Task: estimate the r2SCAN meta-GGA result for BaSr6Mg6 (Immm).
Answer: reflectance (450 nm) 59 %, reflectance (550 nm) 63 %, reflectance (633 nm) 70 % and reflectance (650 nm) 70 %

Task: estimate the r2SCAN meta-GGA result for VW2Al (P42/mmc).
Answer: reflectance (450 nm) 58 %, reflectance (550 nm) 57 %, reflectance (633 nm) 57 % and reflectance (650 nm) 57 %